Calculated properties

[rev-vdW-DF2] HCOOH* on dmpd-precovered Ru(0001) (1.3 dmpd/nm²), 1.59 nm² cell, dmpd: 2,4-dimethylpentadienyl: shortest interfacial O–Ru bond, adsorbate O to surface Ru = 2.18 Å, d_max(O-C) within the adsorbate = 1.31 Å, C–H bond length in the adsorbate = 1.10 Å, O–H bond length in the adsorbate = 1.04 Å